Within HSE06 hybrid DFT, the magnesium–nitrogen complex (Mg_B–N_B) in h-boron nitride (P6_3/mmc) (at the measured lattice, charge +2, spin 1/2, about C1 symmetry, nucleus: N with 3 B at 1.44 to 1.46 Å, 2.41 Å from the atom with the most spin) is found to have a smallest-magnitude principal value of the ¹⁴N hyperfine tensor of 4.36 MHz, a ¹⁴N principal hyperfine coupling constant (middle by magnitude) of 4.66 MHz, a largest-magnitude principal value of the ¹⁴N hyperfine tensor of 13.0 MHz and a part of the ¹⁴N hyperfine constant a_iso due to core-electron spin polarization of -2.66 MHz. Within rev-vdW-DF2, Ni(iPr-amd)2 adsorbed on Al/Ni-terminated NiAl(110) precovered with 1.8 CH3CH(CH2)CH3 per nm² (1.64 nm² cell, iPr-amd: N,N'-diisopropylacetamidinate) is found to have a shortest Ni–Al bond length between adsorbate and surface of 2.69 angstrom, a shortest Ni_ads–Ni_surf distance of 2.69 angstrom, a shortest N–Al bond length between adsorbate and surface of 1.99 angstrom, a maximum C–C bond distance in the adsorbate of 1.54 angstrom, a length of the longest Ni-N bond within the adsorbed species of 2.11 angstrom and a length of the longest C-N bond within the adsorbed species of 1.52 angstrom. Within rev-vdW-DF2//r2SCAN+rVV10, the reaction O-H* + CoCp(CO)2 → O-Co(CO)2* + CpH (first ligand exchange) on α-cristobalite SiO2(101) with single silanols (one OH per surface Si) at 4.9 per nm² (surface cell area 1.63 nm²) (remark: not checked against measurements) is found to have a pre-reaction adsorption energy, negative when bound of -0.69 eV, an E(separated products) − E(separated reactants) of 2.01 eV, an energy change from the separated reactants to the separated products, at the energetically preferred site found of 1.55 eV, an E(adsorbed products) − E(separated reactants), before desorption of 0.46 eV and an E_des of the gaseous product of 1.56 eV. An O atom (bonded to 1 Ga and 3 Zn; 3.94 Å from the defect) at interstitial H (charge -1; as a hydroxyl; nearest metals Ga at 2.3 Å, Ga at 2.5 Å, Ga at 2.5 Å, Zn at 3.0 Å and Zn at 3.5 Å) in amorphous Ga-Zn mixed oxide with a molar Ga-to-Zn ratio of 1:2 was studied in LAK on r2SCAN geometries (remark: such values missed their lab check; a learned potential made the glass; metals trap two of the electrons, and in HSE06 such forms are almost never as stable as charge +1), where its C_Q (e²qQ/h) of ¹⁷O equals -2.61 MHz. Within DD-PBE0 on HSE06 geometries, Fe on Ga's site next to N on O's site in beta-Ga2O3 (C2/m) (charge +1, spin 5/2, on the Ga site with 6 O at a mean 2.00 Å and the O site with 3 Ga at a mean 1.87 Å, about Cs symmetry, nucleus: Ga with 4 O at 1.83 to 1.86 Å, 3.34 Å from the atom with the most spin, mean of 2 alike) is found to have a nuclear quadrupole coupling constant (NQCC) of gallium-69 of 15.8 MHz and a spin density integrated over the atom's Voronoi cell of 0.006 electrons. The band of the bend of GeH bonded to three Ge (6 modes per cell) at the reacting site after the step O-H* + HfCl4 → O-HfCl3* + HCl on Ge(100)-(2×1), with one OH and one H on each dimer, and every OH on the same side of the row (1.3 nm² cell) was studied in r2SCAN+rVV10 (remark: not checked against measurements; the product may have lower forms), where its surface-normal component of the infrared intensity per cell equals 2.0 km/mol. the reaction Ti(CH3)Cl3* → TiCl3* + CH3* on Al-terminated Al3Ti(110) precovered with 10.7 C per nm² (1.4 nm² cell) was studied in optB88-vdW//rev-vdW-DF2 (remark: the same calculation in rev-vdW-DF2 missed its lab check on clean surfaces' barriers; the surface itself rearranges; the layer rearranges into a lower form than its reference; an adsorbed state may be short-lived; it may split as it lands; the layer has a lower arrangement that the search missed; counts from the reactant's rearranged layer; the top may be too high, as its layer is in a higher form than the reactant's; may include a further rebuilding of the surface), where its Ea from the adsorbed reactant equals 0.57 eV. tetragonal (P42/nmc) ZrO2 with S on 1.56% of the anion sites (stress-free, Zr32O63S cell) was studied in r2SCAN meta-GGA (remark: not checked against measurements; the tetragonal cell is distorted, and is tetragonal only on average), where its average ion-clamped dielectric constant ε∞ equals 5.10. Within ωB97X-D3(BJ), the saddle point for the gas-phase Ir(CH3O)F5 + CH3OH → Ir(CH3O)2F4 + HF protonolysis reaction (quartet path, step 2 of 2) is found to have a H–F separation for the bond created by the reaction of 0.94 angstrom and a Mayer bond order (MBO) of the H–F bond created during the reaction of 0.92. Within rev-vdW-DF2, the band of the up-and-down vibration of H bonded to three Rh (one mode per cell) at the reacting site before the step NMe2* + H* → HNMe2 (earlier: HNMe2 dissociates at a bond to H) on uncovered (111) face of rhodium (1.0 nm² supercell) (remark: not checked against measurements) is found to have a surface-normal component of the infrared intensity per cell of 0.0 km/mol. Within LAK on r2SCAN geometries, a Ga atom (bonded to 5 O; 3.84 Å from the defect) at an O vacancy holding one H (charge -1; as H on metal; the missing O was bonded to 1 In, 1 Ga and 1 Zn; nearest metals Ga at 1.8 Å, Zn at 1.9 Å, Zn at 2.5 Å, In at 2.7 Å and Ga at 3.6 Å) in amorphous InGaZnO_x (In/Ga/Zn molar ratio 2/1/2) (remark: such values missed their lab check; a learned potential made the glass; it may ionize in a larger cell; metals trap two of the electrons, and in HSE06 such forms are almost never as stable as charge +1) is found to have a ⁷¹Ga quadrupole coupling constant (C_Q) of -20.6 MHz. Cleavage along the (10-10) plane of hexagonal silicon carbide (P6_3mc) (6H polytype, a cut that shares one atomic plane's atoms between the two sides, with Si and C outermost on both sides) was studied in r2SCAN+rVV10 on r2SCAN geometries (remark: not checked against measurements; may depend on the slab's thickness), where its relaxed work of separation W_sep in the 1×1 surface cell (both surfaces combined) equals 7.28 J/m². An In atom (bonded to 5 O; 2.55 Å from the defect) (the lower in shift of 2 such) at interstitial H (charge +1; as a hydroxyl; nearest metals In at 2.5 Å, In at 2.6 Å, In at 2.6 Å, In at 2.7 Å and In at 3.2 Å) in amorphous InGaZnO_x (In/Ga/Zn molar ratio 10/1/1) was studied in r2SCAN meta-GGA (remark: not checked against measurements; a learned potential made the glass; without the cell's charged background, about 0.2 eV higher per unit of positive charge; with the core hole its sign may differ), where its initial-state indium 1s core-electron binding energy minus its mean value in the film without defects equals 0.31 eV and its initial-state ΔBE(In 1s) vs. the same atom without the defect equals 0.23 eV. An O atom (of a hydroxyl; neighbours Zn at 2.02 Å (which has 4 O), Zn at 2.08 Å (4 O), In at 2.46 Å (5 O); H at 0.989 Å; 0.99 Å from the defect) at interstitial H (charge +1; as a hydroxyl; nearest metals Zn at 2.2 Å, Zn at 2.4 Å, Ga at 2.4 Å, In at 2.7 Å and Zn at 2.8 Å) in amorphous InGaZnO_x (In/Ga/Zn molar ratio 1/3/6) (spectrum broadened by 1 eV, photon energies calibrated using the experimental ZnO peak) was studied in r2SCAN with a full core hole (remark: not checked against measurements; a learned potential made the glass), where its peak absorption cross section at the oxygen K edge (1st peak out of 3) equals 0.99 Mb, its X-ray absorption cross-section σ at the 2nd of 3 O K-edge peaks equals 1.21 Mb and its O K-edge XAS peak height (absolute cross section, 3rd of 3 peaks) equals 0.41 Mb. Within r2SCAN meta-GGA, a Ga atom (bonded to 4 O at 1.82 to 1.93 Å) in amorphous InGaZnO_x (In/Ga/Zn molar ratio 1/4/1) (no defects, quench #7) (remark: such values missed their lab check; a learned potential made the glass) is found to have a ⁷¹Ga quadrupole coupling constant (C_Q) of 22.5 MHz and an asymmetry ηQ of the quadrupole coupling tensor of 0.64. The oxygen–vacancy complex (O_P–V_Ga) in gallium phosphide (charge -2, atom: O with 3 Ga at 1.99 Å, part of the defect) was studied in r2SCAN ΔSCF (remark: such values missed their lab check; one k-point can split like atoms by about 0.3 eV), where its ΔEB(O 1s) relative to O_P (q = +1) equals -0.81 eV, its initial-state term of ΔEB(O 1s) (reference: O on the P site, defect charge +1) equals -0.99 eV and its final-state contribution to the O 1s core-level shift relative to O on the P site in charge state +1 equals 0.18 eV. Within r2SCAN meta-GGA, an O atom (bonded to 1 Ga and 3 Zn; to 1 Ga and 2 Zn without the defect; 3.48 Å from the defect) at interstitial H (charge +1; as a hydroxyl; nearest metals Zn at 2.4 Å, Zn at 2.5 Å, Zn at 2.6 Å, Zn at 2.6 Å and Ga at 2.8 Å) in amorphous Ga-Zn mixed oxide with a molar Ga-to-Zn ratio of 1:5 (remark: such values missed their lab check; a learned potential made the glass) is found to have a C_Q (e²qQ/h) of ¹⁷O of -1.60 MHz and an asymmetry ηQ of the quadrupole coupling tensor of 0.81. the aqueous cleavage of the Si-O bond of Si(NH2)2(OH)-OSiH3 (a cluster model of silicon oxynitride) by HO2⁻ (keeping its O-O bond) (3 further explicit waters, etchant at 1 mol/L, associative path) was studied in LC-ωPBE-D3(BJ)/SMD//B3LYP-D4 (remark: this method missed its lab check), where its Gibbs free energy change for forming the third intermediate (adduct) from the isolated reactants at 25 °C equals 13.0 kJ mol⁻¹, its G(TS4) − G(separated reactants) for Si-O cleavage at 25 °C equals 51.5 kJ mol⁻¹ and its ΔG(separated reactants → product complex) at 25 °C equals 15.2 kJ mol⁻¹. Within rev-vdW-DF2, substitutional Pd at a lattice site 0.7 Å below the stepped Ir(211) surface is found to have a height of Pd relative to the top atomic plane of the clean surface of -0.56 angstrom, a displacement Δr of Pd from its nominal lattice site of 0.16 angstrom, a shortest Pd–Ir distance of 2.68 angstrom, a q_Bader(Pd) of 0.02 e and a maximum displacement of the host atoms of 0.06 angstrom. Within r2SCAN on HSE06 geometries, the germanium–nitrogen complex (Ge_Y–N_O) in C-type yttrium oxide (charge -1, spin 1/2, on the Y site with 6 O at a mean 2.28 Å, about C1 symmetry, nucleus: O with 3 Y at 2.19 to 2.20 Å, 2.9 Å from the atom with the most spin) (remark: this charge is never the stable one) is found to have a CQ(¹⁷O) of -0.62 MHz and a spin density integrated over the atom's Voronoi cell of 0.042 electrons. Within HSE06 on r2SCAN geometries, a Zn atom (bonded to 4 O; 3.65 Å from the defect) at an O vacancy holding one H (charge +1; as H on metal; the missing O was bonded to 1 In and 2 Zn; nearest metals Zn at 1.8 Å, In at 2.0 Å, Zn at 2.6 Å, Zn at 3.4 Å and Zn at 3.4 Å) in amorphous In-Ga-Zn oxide (In:Ga:Zn = 2:1:3) (remark: such values missed their lab check; a learned potential made the glass) is found to have a nuclear quadrupole coupling constant C_Q of ⁶⁷Zn of -24.3 MHz. Within TASK, F-decorated O vacancy near the interface of amorphous ZrO2 on amorphous Al2O3 (0.1 Å into the a-Al2O3 from interface 1) (remark: one site in one model; one charge is only metastable; the glass itself may hold the carrier; the defect moves or rebonds away from this site; includes a wider rearrangement of the stack; the same calculation in HSE06 missed its lab check) is found to have an Et − Ev (+2/+1), a-ZrO2 of 0.02 eV. S in-diffusion at the Al-terminated (110) surface of γ-TiAl (indices of the four-atom cell, 1.5 S atoms/nm², from its most stable site on the surface to that up to 2.15 Å deep) was studied in r2SCAN+rVV10 + harmonic transition-state theory on rescaled rev-vdW-DF2 geometries and vibrations (remark: not checked against measurements; the slab may have a lower magnetic state; the saddle leads to a state with a displaced host atom), where its log₁₀ k (T = 200 °C, k in s⁻¹) equals -23.7, its log₁₀ k (T = 300 °C, k in s⁻¹) equals -17.4 and its log₁₀ k (T = 400 °C, k in s⁻¹) equals -13.0. Within RPBE ΔSCF on r2SCAN+rVV10 geometries, an N atom (bonded to 3 C; one of 2 alike) of intact adsorbed 1,3-dimethylimidazol-2-ylidene on uncovered (0001) face of cobalt (at a coverage of 1.19/nm²) (remark: not checked against measurements; the hole is probably overscreened in this small cell) is found to have a core-level N 1s binding-energy shift (relative to N bonded to 3 C in gaseous IMe, after adding the adsorbate-free surface's work function) of -0.36 eV. The band of the bend of OH bonded to two Al (mixed with the bend of OH bonded to two Al and Zn; the 4th highest in wavenumber of 4 such; one mode per cell) at the reacting site after the step O-SiMe3* + ZnEt2 → O-ZnEt* + SiMe3Et (earlier: SiMe3(NMe2) binds at O-H and loses NMe2 as HNMe2) on hydroxylated α-Al2O3(0001) surface with 15.3 bridging OH groups per nm² (1.4 nm² supercell) was studied in DFT (PBEsol) (remark: such values missed their lab check in r2SCAN+rVV10; another conformer than in r2SCAN+rVV10; the product may have lower forms; less sure, as it couples to atoms that were held), where its ω_harm equals 666 cm⁻¹. Within ωB97M-V/C-PCM//B3LYP-D4, the Ge–Ge bond-breaking reaction between water and Ge(OH)3-GeH3 (a cluster representing germanium) under aqueous conditions with NH3 as the assisting species (associative attack at 1 molar etchant, with 3 more water molecules included explicitly) (remark: this method missed its lab check) is found to have a Gibbs energy change ΔG for forming the prereaction complex from the separated reactants at 25 °C of 19.0 kJ mol⁻¹, a G_rel of the Ge–O bond-forming, H-transfer transition state TS1 (25 °C, zero at separated reactants) of 43.4 kJ mol⁻¹, a Gibbs free energy of the first intermediate (adduct) relative to the separated reactants at 25 °C of 36.2 kJ mol⁻¹, a G_rel of the second TS (Ge–Ge bond rupture, 25 °C, zero at the isolated reactants) of 89.2 kJ mol⁻¹, a Gibbs free energy change at 25 °C from the separated reactants to the second intermediate, with the bond broken and a new group bonded to the central atom of 93.5 kJ mol⁻¹ and a free energy of the H-transfer transition state TS3 relative to the isolated reactants at 25 °C of 102.8 kJ mol⁻¹. Sn on Hf's site next to interstitial Cu in monoclinic HfO2 (P21/c) (charge +1) was studied in r2SCAN meta-GGA (remark: such values missed their lab check, which had only other elements), where its initial-state Hf 4f BE shift vs. pristine bulk (one atom, 3.0 Å from defect center) equals 0.19 eV, its initial-state Hf 4f BE shift vs. pristine bulk (one atom, 3.1 Å from defect center) equals 0.11 eV, its initial-state Hf 4f BE shift vs. pristine bulk (one atom, 3.3 Å from defect center) equals 0.25 eV and its initial-state Hf 4f BE shift vs. pristine bulk (one atom, 3.7 Å from defect center) equals 0.29 eV. Within r2SCAN meta-GGA, an O atom (bonded to 4 In at 2.07 to 2.30 Å) (the higher in coupling of 2 such) in amorphous In2O3 (defect-free, quenched sample 5) (remark: such values missed their lab check; a learned potential made the glass) is found to have a C_Q (e²qQ/h) of ¹⁷O of 2.52 MHz and an asymmetry ηQ of the quadrupole coupling tensor of 0.22. Within ωB97M-V/C-PCM//B3LYP-D4, the aqueous cleavage of the Si-C bond of SiF3-C≡CH (a cluster model of a low-k film, as made or after a plasma) by OH⁻ (associative attack at 1 molar etchant, with 3 more water molecules included explicitly) (remark: this method missed its lab check) is found to have a Gibbs energy change ΔG for forming the prereaction complex from the separated reactants at 25 °C of 37.5 kJ mol⁻¹, a Gibbs free energy of the first intermediate (adduct) relative to the separated reactants at 25 °C of -91.8 kJ mol⁻¹, a Gibbs energy of the second transition state relative to the separated reactants (Si-C breaks, 25 °C) of -8.6 kJ/mol, a Gibbs free energy change at 25 °C from the separated reactants to the second intermediate, with the bond broken and a new group bonded to the central atom of -21.0 kJ mol⁻¹ and a ΔG(separated reactants → product complex) at 25 °C of -148.4 kJ mol⁻¹. a single O atom adsorbed on clean TaC(100) was studied in r2SCAN+rVV10 (remark: not checked against measurements), where its ΔE_ads from the free atom (negative = exothermic) equals -6.217 eV. Within ωB97M-V//ωB97X-D3(BJ), the gas-phase dissociative electron attachment e⁻ + P(OH)(OiPr)2 → P(OH)(OiPr)⁻ (as loosely held pieces) + OiPr (remark: not checked against measurements; a ground state's spin is unsure) is found to have a thermochemical threshold at 0 K of 3.57 eV. Within ωB97X-D3(BJ), the transition state of the gas-phase silylation NiCp(NO) + SiH4 → Ni(SiH3)(NO) + CpH (singlet path) (remark: spin-contaminated) is found to have a bond-forming H···C distance of 1.52 angstrom and a Mayer's bond order for the nascent hydrogen-carbon bond of 0.45.